Q: What does r²SCAN+rVV10 give for BaHgSe₂ in Pmc2₁?
A: The B0 is 35 GPa.

Task: estimate the GGA-PBE result for LiGaSi in F4̄3m.
Answer: B0 59 GPa